Computed values

Calculations on an α-In2Se3 monolayer (at -1% biaxial strain, uniform polarization reversal at fixed lattice) with LDA (remark: not checked against measurements) yield a switching barrier of 29.70 meV per 5-atom cell.
With HSE06 on r2SCAN+rVV10 geometries, we obtain for an α-In2Se3-type monolayer of Ga2Se3 (at +1% biaxial strain, uniform polarization reversal at fixed lattice) (remark: not checked against measurements; not at this method's own saddle) a switching barrier of 17.39 meV per 5-atom cell.
With LDA, we obtain for monolayer In2S3 in the α-In2Se3 structure (at -1% biaxial strain, uniform polarization reversal at fixed lattice) (remark: not checked against measurements) a switching barrier of 20.52 meV per 5-atom cell.